Calculated properties

FeCoAs4 [P2/m], Pb substituting for As (next to 1 As, 2 Co and 1 Fe), 1 in 16 by HSE06 => spin polarisation in the vicinity of the Fermi level 2.54 %, M_tot per cell 4.933 μ_B, largest atomic spin magnetic moment 1.170 μ_B
hexagonal V4InC2As [P-6m2], (11-20) slab, film 6.0 angstroms in thickness by PBEsol => D(E) averaged from about 0.2 eV below to about 0.2 eV above EF 0.935 states/eV per atom
CrIn2S4 [Imma] by r2SCAN => calculated VBM–CBM gap 0.00 eV
PdGeS4 [P2/m] by rev-vdW-DF2 => calculated VBM–CBM gap 0.00 eV
InGa2Al2Sb5 [Cm] by PBEsol => bulk modulus K 50 GPa
CuBC4N4 [P-43m], Se substituting for N, 25% Se by LDA => M_tot per cell 1 μ_B, largest atomic spin magnetic moment 0.195 μ_B
Co2AlSi2 [P-3m1], Ge substituting for Al, 1 in 9 by HSE06 => substitution energy E_sub 0.84 eV
Ru2NiCu5 [P3m1], (11-20) surface, 5.1 Å film by HISS => D(E) averaged from about 0.2 eV below to about 0.2 eV above EF 0.347 states/eV per atom
monoclinic Ti3B4 (titanium boride) [C2/m] by SG4 => D(E) averaged from about 0.4 eV below to about 0.4 eV above EF 0.412 states/eV per atom
tetragonal La2YNi2B2N3 [I4/mmm] by HSE06 => D(E) averaged from about 0.2 eV below to about 0.2 eV above EF 0.364 states/eV per atom
RhCoNi2Ag2 [P1] by HSE12s => D(E) averaged from about 0.4 eV below to about 0.4 eV above EF 0.277 states/eV per atom, spin polarisation in the vicinity of the Fermi level -14.19 %
monoclinic Sr5Si4 (strontium silicide) [C2/m], (010) slab, film 7.2 angstroms in thickness by r2SCAN => electron work function 3.17 eV
rock salt CrN by rMS-RPBEl (remark: not the ground state) => calculated VBM–CBM gap 0.00 eV
tetragonal intermetallic Ti3NbRu4 [P4/mmm], (110) slab, film 4.3 angstroms in thickness by r²SCAN+rVV10 => specific surface energy 2.74 J m⁻²
tetragonal La5PSe4 [I4/mmm], neutral native selenium interstitial, cell size N_atoms = 30 by LDA => D(E) averaged from about 0.4 eV below to about 0.4 eV above EF 0.462 states/eV per atom
monoclinic Pb4Sn3S4Se3 [Cm], arsenic incorporated on the sulfur sublattice (site 3 of 4), 1 out of 12 by r2SCAN (remark: doubtful: it includes the strain energy of another functional's geometry) => substitution energy E_sub 1.50 eV
trigonal TiSnS2Se2 [P-3m1], niobium incorporated on the titanium sublattice, 1 out of 4 by PET-OMat-S+D3(BJ) (machine-learned potential) => substitution energy E_sub 1.02 eV
monoclinic TaMo2S3Se3 [Cm], ultrathin sheet, number of layers: 1 by r²SCAN-L (remark: doubtful: it includes the strain energy of another functional's geometry) => heat of formation -0.89 eV atom⁻¹
monoclinic BiSeI [P2_1/m], ultrathin sheet, 2-layer-thick film by rVV10 => harmonic mean of the directional hole effective masses 2.206 m₀
orthorhombic NbPdGe (niobium palladium germanide) [Pnma] by r2SCAN => heat of formation -0.52 eV atom⁻¹
orthorhombic NbW3Se8 (niobium tungsten selenide) [Pmm2], iodine incorporated on the selenium sublattice (site 2 of 4), 1 out of 16 by r²SCAN+D3(BJ) => D(E) averaged from about 0.4 eV below to about 0.4 eV above EF 0.259 states/eV per atom
triclinic GaSe2 (gallium selenide) [P-1], ultrathin sheet, 4-layer-thick film by HSE06+D3 => cleaving energy 0.22 J m⁻²
monoclinic Cd2MnSbO6 [C2/m], zinc incorporated on the cadmium sublattice, 1 out of 8 by PBEsol (remark: not the ground state) => M_tot per cell 16 μ_B, largest atomic spin magnetic moment 3.297 μ_B
tetragonal intermetallic Pd2AuCu9 [P4/mmm], cadmium incorporated on the copper sublattice (site 2 of 4), 1 out of 36 by r2SCAN => D(E) averaged from about 0.4 eV below to about 0.4 eV above EF 0.265 states/eV per atom
tetragonal intermetallic VCoPt14 [P4/mmm], neutral boron interstitial, cell size N_atoms = 32 by PBEsol => D(E) averaged from about 0.4 eV below to about 0.4 eV above EF 1.127 states/eV per atom, spin polarisation in the vicinity of the Fermi level -9.18 %, M_tot per cell 6.294 μ_B, largest atomic spin magnetic moment 2.059 μ_B
tetragonal MgAg2TiSe4 (magnesium silver titanium selenide) [I-4], (100) slab, film 14.8 angstroms in thickness by HISS => calculated minimum direct band gap 1.967 eV
monoclinic Zr2AlSi2 (zirconium aluminum silicide) [C2/c] by r2SCAN => D(E) averaged from about 0.2 eV below to about 0.2 eV above EF 0.426 states/eV per atom
orthorhombic CuMoO4 (copper molybdenum oxide) [Cmcm], (110) slab, film 4.8 angstroms in thickness by HISS => valence band maximum below the vacuum level 9.72 eV
MnPd4Zn3 [Pmmm] by HSE06 => calculated VBM–CBM gap 0.00 eV
tetragonal CsAgC2 (cesium silver carbide) [P4_2/mmc], neutral hydrogen interstitial, 32-atom supercell, referenced to the pure elements by PBEsol => ΔEf 1.02 eV
rhombohedral ordered GeS0.2Se0.6Te0.2 [R3m] by BLYP (remark: doubtful: it includes the strain energy of another functional's geometry) => heat of formation -0.14 eV atom⁻¹
Rb3AuI2 [I4/mmm], (100) surface, 7.6 Å film by PBEsol => valence band maximum below the vacuum level 4.77 eV